r2SCAN+rVV10 predicts that LuBi₂O₄Cl in P4/mmm has a crystal density of 8.92 g/cc, a decomposition energy (negative if stable) of -66 meV per atom and an E_coh per atom of 5.08 eV atom⁻¹. r²SCAN gives BaNiP in P6̄m2 a crystal density of 5.70 g/cc, a decomposition energy (negative if stable) of 160 meV per atom, an E_coh per atom of 4.21 eV atom⁻¹ and a density of states at the Fermi energy of 0.71 per eV per atom. r²SCAN gives Zr₂AlB₂ in P6̄m2 a crystal density of 5.28 g/cc, a decomposition energy (negative if stable) of 81 meV per atom, an E_coh per atom of 6.23 eV atom⁻¹ and a density of states at the Fermi energy of 0.30 per eV per atom. r²SCAN predicts that LiPdH₂ in R3̄m has a crystal density of 5.68 g/cc, an E_coh per atom of 2.86 eV atom⁻¹ and a density of states at the Fermi energy of 0.148 per eV per atom.